FNa₃O₉Si₃Sn (#12) | r2SCAN | K0: 73 GPa
Ba₂N₄RbRe (#31) | r2SCAN | m*h,a: 3.5 m₀ | mh* (∥ c): 3.9 m₀ | b-axis hole mass mh,b: 12 m₀
As₃GeMgRh₆ (#187) | r2SCAN | arsenic 4s occupation number per atom: 1.6 | mean energy of the filled arsenic 4s states measured from the Fermi level: -12.39 eV | arsenic 4p occupation number per atom: 3.5 | mean energy of the filled arsenic 4p states measured from the Fermi level: -4.94 eV
Cu2TiIn (P63/mmc) | r2SCAN | wavelength of the reflectance dip: 400 nm | reflectance at the dip: 44 %